IGZO (space group #10), tantalum-for-gallium substitution, Ga and Zn ordered in rows, charge +2, atom: O with 1 Ta at 1.85 Å and 2 Zn at 2.03 Å, 1.9 Å from the defect
functional: PBEsol ΔSCF on r2SCAN geometries
remark: such values missed their lab check
ΔEB(O 1s) relative to the same site in the perfect lattice: 1.32 eV
O 1s core-level shift with respect to the site-averaged pristine bulk value: 1.42 eV

amorphous indium-zinc oxide (2:1 In:Zn), O atom (neighbours Zn at 1.93 Å (which has 4 O), In at 2.18 Å (5 O), In at 2.22 Å (5 O), In at 2.44 Å (6 O); 2.55 Å from the defect) at interstitial H (charge -1; as H on metal; nearest metals In at 1.9 Å, In at 2.1 Å, In at 3.6 Å, In at 3.7 Å and In at 3.8 Å)
functional: r2SCAN ΔSCF
remark: not checked against measurements; a learned potential made the glass; usually not the lowest form at this charge; without the cell's charged background, about 0.2 eV higher per unit of positive charge
O 1s BE shift vs. mean O BE of the defect-free film: -0.51 eV

a-InGaZnO (In:Ga:Zn = 5:1:6), O atom (neighbours Ga at 1.88 Å (which has 4 O), Zn at 2.02 Å (4 O), In at 2.15 Å (6 O), Zn at 2.19 Å (5 O)), defect-free, quenched sample 2
functional: LAK ΔSCF on r2SCAN geometries
remark: not checked against measurements; a learned potential made the glass
O 1s BE shift vs. mean O BE of the defect-free film: 0.21 eV

α-alumina (space group #167), nitrogen-for-oxygen substitution adjacent to the hydrogen interstitial, charge 0, atom: O with 4 Al at 1.84 to 2.02 Å, 2.7 Å from the defect
functional: r2SCAN ΔSCF
remark: such values missed their lab check
O 1s BE shift vs. pristine crystal: -0.13 eV
initial-state term of ΔEB(O 1s) (defective minus perfect crystal): -0.10 eV
screening contribution to the O 1s binding-energy shift with respect to the pristine crystal: -0.03 eV

amorphous Hf0.5Zr0.5O2 film on amorphous SiO2, mean line of the regular O atoms inside the amorphous SiO2 in a stack
functional: r2SCAN ΔSCF on HSE06 geometries
remark: one small model of the interface; includes this model's interface dipole
O 1s binding energy shift relative to the average inside the amorphous Hf0.5Zr0.5O2: 1.94 eV

Mo(110), with half a layer of O in threefold hollows (2×1), O atom (in C5MoO5; bonded to C; 3.6 Å above the adsorbate-free surface's top heavy atom; one of 2 alike) of reacted Mo(CO)6 (split into C5MoO5 (on Mo and O) and CO (on Mo)), coverage 0.89 per nm²
functional: PBEsol ΔSCF on r2SCAN+rVV10 geometries
remark: not checked against measurements; other products may be lower
O 1s XPS chemical shift (work function of the adsorbate-free surface added) from O bound to C in gas-phase molybdenum hexacarbonyl: -1.92 eV

clean Cu(111) surface, O atom (bonded to S, and to Cu of the surface) of intact adsorbed MeSO3H, coverage 1.14 per nm²
functional: PBEsol ΔSCF on r2SCAN+rVV10 geometries
remark: not checked against measurements
core-level O 1s binding-energy shift (relative to O bonded to S in gaseous MeSO3H, after adding the adsorbate-free surface's work function): -1.40 eV

amorphous In-Zn oxide (In:Zn = 1:5), O atom (neighbours Zn at 1.90 Å (which has 4 O), Zn at 1.93 Å (4 O), In at 2.04 Å (4 O); 2.77 Å from the defect) at an O vacancy holding two H (charge 0; as two H on metals; the missing O was bonded to 3 In; nearest metals In at 2.0 Å, In at 2.3 Å, In at 2.8 Å, Zn at 3.5 Å and Zn at 3.6 Å)
functional: LAK ΔSCF on r2SCAN geometries
remark: not checked against measurements; a learned potential made the glass
O 1s BE shift vs. mean O BE of the defect-free film: -0.26 eV

a-InGaZnO (In:Ga:Zn = 1:3:2), O atom (of a hydroxyl; neighbours Ga at 2.05 Å (which has 5 O), In at 2.28 Å (5 O), In at 2.34 Å (6 O); H at 0.991 Å; 0.99 Å from the defect) at interstitial H (charge +1; as a hydroxyl; nearest metals Ga at 2.4 Å, Zn at 2.6 Å, In at 2.6 Å, Ga at 2.7 Å and Zn at 2.9 Å)
functional: LAK ΔSCF on r2SCAN geometries
remark: a learned potential made the glass; without the cell's charged background, about 0.2 eV higher per unit of positive charge
O 1s BE shift vs. mean O BE of the defect-free film: 1.49 eV

clean C54 TiSi2(001) surface, O atom (bonded to H, and to Ti of the surface) of intact adsorbed OH, coverage 0.64 per nm²
functional: r2SCAN ΔSCF on r2SCAN+rVV10 geometries
remark: not checked against measurements; the thin slab distorts; the surface is metastable, as it has a lower form
oxygen 1s core-electron binding energy shift (ΔCEBE) from O bonded to 2 H in gaseous H2O, after addition of the work function of the surface without adsorbate: -5.19 eV
initial-state O 1s binding energy shift (vs. O bound to 2 H in gaseous H2O, work function of the adsorbate-free surface added): -0.47 eV
O 1s binding-energy shift due to final-state effects, relative to oxygen bonded to 2 hydrogen atoms in gaseous H2O, after adding the work function of the surface without adsorbates: -4.72 eV

hydroxylated monoclinic HfO2 (-111) facet with 2.3 terminal OH and 2.3 μ-OH groups per nm², O atom (bonded to N, and to Hf of the surface) of intact adsorbed N2O, coverage 0.76 per nm²
functional: PBEsol ΔSCF on r2SCAN+rVV10 geometries
remark: not checked against measurements; less sure, as electrons probably drifted into a level that the hole pulls down
O 1s binding energy shift relative to O bonded to N in gas-phase N2O: -1.17 eV

a-InGaZnO (In:Ga:Zn = 2:2:1), O atom (neighbours Ga at 1.89 Å (which has 4 O), In at 2.13 Å (5 O), In at 2.27 Å (5 O), In at 2.32 Å (5 O)), defect-free, quenched sample 7
functional: HSE06 ΔSCF on r2SCAN geometries
remark: not checked against measurements; a learned potential made the glass
O 1s BE shift vs. mean O BE of the defect-free film: 0.38 eV

non-crystalline Ga2O3, O atom (of a hydroxyl; neighbours Ga at 1.89 Å (which has 4 O), Ga at 1.99 Å (5 O); H at 0.985 Å; 0.98 Å from the defect) at interstitial H (charge +1; as a hydroxyl; nearest metals Ga at 2.4 Å, Ga at 2.5 Å, Ga at 2.8 Å, Ga at 3.3 Å and Ga at 3.3 Å)
functional: r2SCAN ΔSCF
remark: a learned potential made the glass; includes a lasting rearrangement of the glass; without the cell's charged background, about 0.2 eV higher per unit of positive charge
O 1s BE shift vs. mean O BE of the defect-free film: 1.22 eV

aluminum nitride, oxygen-for-nitrogen substitution adjacent to an oxygen-for-nitrogen substitution, charge 0, atom: O with 3 Al at 1.80 to 1.82 Å, part of the defect
functional: r2SCAN ΔSCF
remark: such values missed their lab check
O 1s core-level binding energy shift relative to substitutional O on the N site in charge state +1: -2.47 eV
initial-state contribution to the O 1s core-level shift relative to substitutional O on the N site in charge state +1: -2.48 eV
O 1s XPS shift due to final-state effects (referenced to oxygen substituting for nitrogen in the +1 charge state): 0.01 eV

SiO2/Si(001) (model 2), O atom (bonded to 2 Si at 1.64 Å with an angle of 158°; 3.9 Å from the defect's centre; 2.5 Å into the amorphous SiO2 from the interface) at a regular Si-Si bond with added H and OH (charge 0; 0.6 Å into the Si from the interface) in a stack
functional: PBEsol ΔSCF on HSE06 geometries
remark: atoms' shifts narrowly missed their lab check; one small model of the interface
O 1s binding energy shift with respect to the same atom without the defect: 0.30 eV
initial-state component of the O 1s CLS vs. the same atom in the defect-free cell: 0.50 eV
final-state contribution to the O 1s core-level shift relative to the same atom without the defect: -0.20 eV

TiN(111), with a full layer of O in the places of the next N, and H on one O in three, O atom (in C5H14AlO; bonded to H, C and Al; donating an H bond to O) of reacted AlMe2(OiPr) (turned into C5H14AlO (with H from the slab, on O)), coverage 1.08 per nm²
functional: r2SCAN ΔSCF on r2SCAN+rVV10 geometries
remark: not checked against measurements; an idealized termination; other products may be lower; the hole is probably overscreened in this small cell
core-level O 1s binding-energy shift (relative to O bonded to C and Al in gaseous AlMe2(OiPr), after adding the adsorbate-free surface's work function): 0.37 eV
final-state (screening) part of the O 1s shift (relative to O bonded to C and Al in gaseous AlMe2(OiPr), after adding the adsorbate-free surface's work function): -1.27 eV

HfO2/SiO2 bilayer on (110) silicon, O atom (bonded to 2 Si at 1.59 Å with an angle of 146°; 1.9 Å into the amorphous SiO2 from the SiO2/HfO2 interface nearest the channel's upper face) in a stack
functional: HSE06 ΔSCF
remark: atoms' shifts narrowly missed their lab check; one small model of the interface
O 1s BE shift (vs. mean line inside the a-SiO2 on top of the channel): 0.33 eV

amorphous Al2O3 on single-layer MoS2, O atom (bonded to 3 Al at 1.72 to 1.82 Å; 2.4 Å from the defect's centre; 2.6 Å into the amorphous Al2O3 from the interface) at an O dangling bond (backed by one Al) (charge -1; 1.3 Å into the amorphous Al2O3 from the interface) in a stack
functional: PBEsol ΔSCF on HSE06+D3(BJ) geometries
remark: atoms' shifts narrowly missed their lab check; one small model of the interface
O 1s binding energy shift with respect to the same atom without the defect: -1.57 eV
initial-state component of the O 1s CLS vs. the same atom in the defect-free cell: -1.58 eV
final-state contribution to the O 1s core-level shift relative to the same atom without the defect: 0.01 eV

a-InGaZnO (In:Ga:Zn = 2:1:1), O atom (of a hydroxyl; neighbours Ga at 1.94 Å (which has 4 O), Zn at 2.19 Å (5 O), Zn at 2.31 Å (4 O); H at 0.973 Å; 0.97 Å from the defect) at interstitial H (charge +1; as a hydroxyl; nearest metals Zn at 2.4 Å, Ga at 2.5 Å, In at 2.7 Å, Zn at 2.8 Å and Ga at 3.1 Å)
functional: HSE06 ΔSCF on r2SCAN geometries
remark: a learned potential made the glass; without the cell's charged background, about 0.2 eV higher per unit of positive charge
O 1s BE shift vs. mean O BE of the defect-free film: 1.90 eV

SiO2 on Si0.75Ge0.25(001) biaxially strained to the Si lattice constant, O atom (bonded to 2 Si at 1.60 to 1.61 Å with an angle of 146°; 3.8 Å from the defect's centre; 5.6 Å into the amorphous SiO2 from the interface) at interstitial H (charge -1; 4.3 Å into the amorphous SiO2 from the interface) in a stack
functional: r2SCAN ΔSCF on HSE06 geometries
remark: atoms' shifts narrowly missed their lab check; one small model of the interface; the alloy is an ordered stand-in
O 1s core-level shift with respect to the mean binding energy in the interior of a-SiO2 without the defect: -0.53 eV

a-InGaZnO (In:Ga:Zn = 3:1:2), O atom (of a hydroxyl; neighbours Ga at 1.84 Å (which has 4 O), In at 2.21 Å (6 O); H at 0.966 Å; 0.97 Å from the defect) at interstitial H (charge -1; as a hydroxyl; nearest metals Ga at 2.3 Å, In at 2.7 Å, In at 2.7 Å, Zn at 3.1 Å and In at 3.2 Å)
functional: r2SCAN ΔSCF
remark: a learned potential made the glass; metals trap two of the electrons, and in HSE06 such forms are almost never as stable as charge +1; includes a lasting rearrangement of the glass; without the cell's charged background, about 0.2 eV higher per unit of positive charge
O 1s BE shift vs. mean O BE of the defect-free film: 1.28 eV

a-InGaZnO (In:Ga:Zn = 4:1:1), O atom (of a hydroxyl; neighbours In at 2.12 Å (which has 6 O), Zn at 2.13 Å (5 O), In at 2.31 Å (6 O); H at 0.973 Å; 0.97 Å from the defect) at interstitial H (charge -1; as a hydroxyl; nearest metals In at 2.5 Å, Zn at 2.6 Å, In at 2.7 Å, In at 2.7 Å and In at 3.0 Å)
functional: LAK ΔSCF on r2SCAN geometries
remark: a learned potential made the glass; it may ionize in a larger cell; metals trap two of the electrons, and in HSE06 such forms are almost never as stable as charge +1; without the cell's charged background, about 0.2 eV higher per unit of positive charge
O 1s BE shift vs. mean O BE of the defect-free film: 0.98 eV

SiO2(101) (α-cristobalite, single SiOH: 4.9 nm⁻²), O atom (in C2H6AlO; bonded to H and Al; accepting an H bond from O) of the adsorbed product of the step O-AlEt2* + H2O → O-AlEt(OH)* + C2H6 (earlier: AlEt3 monomer binds at O-H and loses Et as C2H6), coverage 0.61 per nm²
functional: HSE06 ΔSCF on r2SCAN+rVV10 geometries
remark: not checked against measurements; the product may have lower forms
XPS chemical shift of O 1s vs. O bonded to 2 H in H2O(g): -2.27 eV

amorphous In-Ga-Zn oxide (In:Ga:Zn = 1:1:4), O atom (neighbours Zn at 1.94 Å (which has 4 O), Zn at 1.95 Å (4 O), Zn at 2.01 Å (4 O), Zn at 2.02 Å (3 O); 2.6 Å from the defect) at an O vacancy (charge 0; the missing O was bonded to 1 In and 3 Zn; nearest metals Zn at 1.5 Å, Zn at 1.7 Å, In at 1.9 Å, Zn at 2.5 Å and Zn at 3.6 Å)
functional: LAK ΔSCF on r2SCAN geometries
remark: not checked against measurements; a learned potential made the glass
O 1s BE shift vs. mean O BE of the defect-free film: -0.15 eV

silicon (100) surface (2×1) whose dimers each carry one hydrogen atom and one OH group, with all the groups on the same side of the row, O atom (in a molecule with no bond to the surface; bonded to H and C; donating an H bond to O) of intact adsorbed HCOOH, coverage 0.85 per nm²
functional: PBEsol ΔSCF on r2SCAN+rVV10 geometries
remark: not checked against measurements; at best metastable, as a reacted form is lower; less sure, as electrons probably drifted into a level that the hole pulls down
O 1s BE shift (ref. O bound to H and C in HCOOH gas): -2.48 eV

amorphous In-Ga-Zn oxide (In:Ga:Zn = 4:2:3), O atom (neighbours Ga at 1.84 Å (which has 4 O), Ga at 1.86 Å (4 O), Ga at 1.94 Å (5 O)), defect-free, quenched sample 4
functional: r2SCAN ΔSCF
remark: not checked against measurements; a learned potential made the glass
O 1s BE shift vs. mean O BE of the defect-free film: 0.66 eV

sandwich of non-crystalline Al2O3 between TiN(001) slabs (oxygen content raised by 5.2 atoms per nm²), O atom (bonded to 1 Ti at 1.70 Å and 1 Al at 1.84 Å with an angle of 172°; 1.9 Å into the amorphous Al2O3 from the electrode's outer plane) in a stack
functional: PBEsol ΔSCF on r2SCAN geometries
remark: atoms' shifts narrowly missed their lab check; one small model of the interface; the stack has a lower, rebuilt form; the shift's zero is unsure by a few tenths of an eV
O 1s core-electron binding energy shift (ΔCEBE), zeroed at the mean for amorphous Al2O3 lying 3 to 5.5 Å from the metal: -1.32 eV
initial-state term of ΔEB(O 1s) relative to the mean EB at 3–5.5 Å from the metal in the a-Al2O3: 0.13 eV
final-state part of the O 1s CLS (vs. a-Al2O3 mean, 3–5.5 Å from the metal): -1.45 eV

amorphous Al2O3 between W(110) electrodes with 6.2 more O per nm², O atom (bonded to 3 Al at 1.76 to 1.84 Å; 5.3 Å into the amorphous Al2O3 from the electrode's outer plane) in a stack
functional: LAK ΔSCF on r2SCAN geometries
remark: atoms' shifts narrowly missed their lab check; one small model of the interface; the stack has a lower, rebuilt form; the shift's zero is unsure by a few tenths of an eV
O 1s core-electron binding energy shift (ΔCEBE), zeroed at the mean for amorphous Al2O3 lying 3 to 5.5 Å from the metal: 0.31 eV

amorphous In-Ga-Zn oxide (In:Ga:Zn = 10:1:1), O atom (neighbours In at 2.09 Å (which has 5 O), In at 2.15 Å (5 O), In at 2.31 Å (5 O), In at 2.51 Å (5 O); 2.47 Å from the defect) at an O vacancy (charge +2; the missing O was bonded to 4 In; nearest metals In at 2.2 Å, In at 2.5 Å, In at 2.6 Å, In at 2.6 Å and In at 3.7 Å)
functional: r2SCAN ΔSCF
remark: not checked against measurements; a learned potential made the glass; without the cell's charged background, about 0.2 eV higher per unit of positive charge
O 1s BE shift vs. mean O BE of the defect-free film: 0.52 eV

a-InGaZnO (In:Ga:Zn = 1:1:2), O atom (of a hydroxyl; neighbours Zn at 2.01 Å (which has 4 O), Zn at 2.08 Å (5 O), In at 2.36 Å (6 O); H at 0.970 Å; 0.97 Å from the defect) at interstitial H (charge +1; as a hydroxyl; nearest metals Zn at 2.4 Å, Zn at 2.6 Å, Zn at 2.9 Å, In at 2.9 Å and In at 3.4 Å)
functional: r2SCAN ΔSCF
remark: a learned potential made the glass; without the cell's charged background, about 0.2 eV higher per unit of positive charge
O 1s BE shift vs. mean O BE of the defect-free film: 1.95 eV

non-crystalline In2O3, O atom (neighbours In at 2.06 Å (which has 6 O), In at 2.07 Å (5 O), In at 2.23 Å (6 O)), defect-free, quenched sample 4
functional: r2SCAN ΔSCF
remark: not checked against measurements; a learned potential made the glass
O 1s BE shift vs. mean O BE of the defect-free film: -0.27 eV

HZO (space group #7), gallium-for-hafnium substitution adjacent to the hydrogen interstitial, polar orthorhombic phase, Hf and Zr in alternate (001) planes, charge 0, atom: O with 1 Hf at 2.05 Å and 2 Zr at 2.06 to 2.18 Å, 1.8 Å from the defect
functional: PBEsol ΔSCF on r2SCAN geometries
remark: such values missed their lab check
ΔEB(O 1s) relative to the same site in the perfect lattice: -0.35 eV
O 1s core-level shift with respect to the site-averaged pristine bulk value: -0.12 eV